Calculated properties

ZrWGe₂Si₂(010) (Amm2) (film thickness 9.5 Å) was studied in PW91 (remark: doubtful), where its near-Fermi-level density of states (DOS, window half-width ≈ 0.2 eV) equals 0.586 states/eV per atom.
Within MACE-MPA-0 (machine-learned potential), TaSi₃C₄ (P4̄3m) is found to have a cell volume per atom of 11.4 Å3/atom.